First-principles data

We ran r²SCAN+rVV10 on a MoCr₂(210) slab (Fd3̄m, #227) (no spin) and found that its surface energy per unit area is 3.65 J m⁻².

When an ordered AlSe₀.₅S₀.₅(112̄0) slab (P3m1, #156) is calculated with r²SCAN+rVV10, the VBM depth below vacuum is 4.67 eV.